TASK predicts that Ga5AlN5As (P3) has an onset energy of strong light absorption (abs. coeff. 10/μm) of 4.239 eV, a reflectance (589 nm) of 17.83 %, a refractive index n (λ = 589 nm) of 2.462, an imaginary refractive index (589 nm) of 0.000, a refractive index n (λ = 193 nm) of 2.673 and an imaginary refractive index (193 nm) of 1.177.